Computed values

According to r2SCAN, Al substituting for Si (site 2 of 3) in TaSiC2 (P3m1) (1 in 12) has a cell parameter a of 3.225 Å, a unit-cell parameter c of 16.35 Å, a doped-site bond distance d_avg, averaged over the 4 nearest neighbours of 2.028 Å and a per-atom volume change ΔV/V_0 of 0.600 %.
According to r2SCAN, C15 PbAu2 has a cell parameter a of 8.045 Å. Measurements on it find a = 7.926 Å (cubic).
According to PBE, Ge3Si (P3m1) has a cell parameter a of 4.005 Å, a unit-cell parameter c of 6.609 Å, a density of 4.449 g/cm³, a mean NN distance of 2.450 Å and a d_min (non-H atoms only) of 2.444 Å.
According to PBEsol, CuAl2 (P2/m) has a cell parameter a of 4.704 Å, a lattice constant b of 2.769 Å and a unit-cell parameter c of 6.546 Å.